At the hybrid DFT (HSE06) level, a 2D slab of 1T-cobalt diselenide (1 layer) shows a density of states within about 0.2 eV of the Fermi energy of 0.315 states/eV per atom.